DFT results

Calculations on a 3-layer stack of WS2 in AbA CaC AbA stacking (sites lettered from the bottom, anions in capitals, in an applied vertical field D/ε0, positive upward, atoms held fixed) with DFT (LDA) (remark: not checked against measurements) yield an out-of-plane electronic sheet polarizability divided by ε_0 (slope of the potential step as a function of field) of 15.53 Å.